DFT results

[r²SCAN] TlAc2PuO8 (P2/m): effective mass of holes at 3° to the bc-plane normal = 3.9 m_e, hole effective mass along the b axis = 6.5 m_e, hole effective mass mh* at 3° from [001] = 9.1 m_e
[r²SCAN] CaAg4F6 (P1): Vzz(Ca) = 0.97 ×10²¹ V/m², quadrupole asymmetry parameter for calcium = 0.47, magnitude of the Ca quadrupole coupling constant = 0.956 MHz, Ca NQR frequency ν_NQR (highest line) = 0.200 MHz